Ga3SbPAs in #25, SL with (m, n) = (1, 1) by PBEsol → average bond length from Sb to its 4 closest atoms 2.588 Å
ordered Ga1.5Al0.5NSb in #8 by PBEsol → average bond length from Sb to its 4 closest atoms 2.874 Å
ordered InP0.5Sb0.25As0.25 in #25, SL with (m, n) = (1, 1) by PBEsol → average bond length from Sb to its 4 closest atoms 2.774 Å
BAlSbAs in #6, SL with (m, n) = (1, 1) by PBEsol → average bond length from Sb to its 4 closest atoms 2.465 Å, average bond length from As to its 4 closest atoms 2.297 Å